DFT results

- Fe2SiGe in P4/mmm, tetragonal: DFT-LDA (remark: doubtful: it includes the strain energy of another functional's geometry) mixing enthalpy with respect to Pm-3m FeSi and Pm-3m FeGe 38.02 meV atom⁻¹